First-principles data

HfNbN2 (C2/m) by rSCAN (remark: doubtful: it includes the strain energy of another functional's geometry) -> relative energy E_rel (reference: C2/m ordering) 37.60 meV/atom
Na2CaZrO4 (P-1) by GGA-PBE (remark: doubtful: it includes the strain energy of another functional's geometry) -> relative energy E_rel (reference: C2/m ordering) -12.38 meV/atom
Hf3ZrSe8 (P-1) by LDA (remark: doubtful: it includes the strain energy of another functional's geometry) -> relative energy E_rel (reference: C2/m ordering) 0.051 meV/atom